Computed values

According to HSE06, AsBiHf in #129 has a volume of 23.7 Å3/atom.

At the PET-OMAD-S (machine-learned potential) level, Sc2Se3 (scandium(III) selenide) in #71 (remark: without LO-TO splitting) shows an ω_max(Γ) of 273 1/cm.

At the PBEsol level, Ag3NbO4 in #44 shows a lowest optical phonon frequency at Γ (imaginary shown as negative) of -115.4 1/cm.

According to PET-OMAD-S (machine-learned potential), Nb2MoAu in P4/mmm has a heat of formation of -0.12 eV atom⁻¹.

At the TASK level, InGaB2N4 in I-42m (-1.6% uniaxial strain along [001]) shows a calculated direct gap Eg,dir of 2.954 eV.

At the HSE06 level, KRbSb2Zn2 in #164 shows a ρ of 4.181 g cm⁻³, a mean nearest-neighbour distance of 3.022 angstrom, a lattice constant a of 4.559 angstrom and a mean bond length between the Sb site and its 3 nearest neighbours of 2.633 angstrom.

At the PBEsol level, BaSnF6 (barium hexafluorostannate) in #67 shows a heat of formation of -3.04 eV atom⁻¹.

According to rVV10, Cl6HRu in #12 (at 2 GPa) has a volume of 20.2 Å3/atom.